Calculations on La4Y3AlO12 (space group P-1) (-2.4% biaxial strain in the (100) plane) with evGW@r2SCAN yield a calculated band gap of 8.28 eV.
Calculations on Os2Au5Si (space group Pbam, orthorhombic) with HISS yield a calculated band gap of 0.00 eV.
With LDA, we obtain for C6H4ClNO (space group P2_1, monoclinic) a calculated band gap of 0.55 eV.
With HSE06, we obtain for La3CuZrS7 (space group P6_3, hexagonal) (+1.2% (10-10) biaxial strain) a calculated band gap of 2.84 eV.
Calculations on CuAlSiTe4 (space group I-4) (-1% biaxial strain in the (001) plane) with AK13 yield a calculated band gap of 1.65 eV.
Calculations on KZnF3 (space group Pm-3m) (on the lattice of KPdF3) with HSE06 yield a calculated band gap of 5.81 eV.
With HSEsol, we obtain for ZnTl3AsSe4 (space group P1) (+1% biaxial strain in the (001) plane) a calculated band gap of 0.68 eV.
With r2SCAN0, we obtain for Ga2Al3P5 (space group Cm) (+1.5% uniaxial strain along [100]) a calculated band gap of 3.02 eV.